r2SCAN gives orthorhombic Li<sub>2</sub>MgO<sub>2</sub> [Pbcn, orthorhombic] a density ρ of 2.45 g/cm³ and a cohesive energy E<sub>c</sub> of 4.33 eV atom⁻¹.